Formula, Space group, measured, Functional, Remark, Formation energy per atom [eV/atom]
corundum-type Ti2O3, -, "formation enthalpy -1520.8 kJ/mol (s-A (low-temperature), 298 K)", LDA, -, -3.44
LaTaO4, "Cmmm, orthorhombic", -, SevenNet-l3i5 (machine-learned potential), -, -3.03
La2GeI2, "R-3m, rhombohedral", -, MACE-MPA-0+D3(BJ) (machine-learned potential), -, -1.50
MoSSe, P-6m2, -, r2SCAN+D3(BJ), -, -0.90
PdCo2Si6, P-3m1, -, PBEsol, -, -0.49
ReP2, "P6_3/mmc, hexagonal", -, PBEsol, -, 0.16
ZrN, "P6_3/mmc, hexagonal", ZrN (Fm-3m): formation enthalpy -1.89 eV/atom (298 K), PBEsol, -, -2.13
SiS2, "P4_2/mnm, tetragonal", SiS2 (Ibam): formation enthalpy -250.6 kJ/mol (298 K), PBEsol, -, -0.41
Ga2Al2PSb3, "R3m, rhombohedral", -, PBE, doubtful: it includes the strain energy of another functional's geometry, -0.18
VSnS2Se2, P3m1, -, LDA, doubtful: it includes the strain energy of another functional's geometry, -0.53
HfTa2Nb3C6, Cm, -, PBEsol, -, -0.73
SnGeSi10, "Cm, monoclinic", -, r2SCAN, -, 0.07
SrCaPBr, "P4/mmm, tetragonal", -, PBE, doubtful: it includes the strain energy of another functional's geometry, -1.46
PbSrZrSnO6, F-43m, -, rVV10, -, -2.52
TaPtAs2Cl2, "Pm, monoclinic", -, PBE+D3(BJ), -, -0.45
BaCuOF, P4/nmm, -, PBE, -, -1.93